{"formula": "NdCrS₃", "sg": "Pnma", "xc": "r2SCAN", "r.m.s. amplitude of vibration of sulfur parallel to the a axis at 298 K [Å]": 0.078, "b-axis RMS displacement of S at 298 K [Å]": 0.075, "u_rms of S along c at 298 K [Å]": 0.076}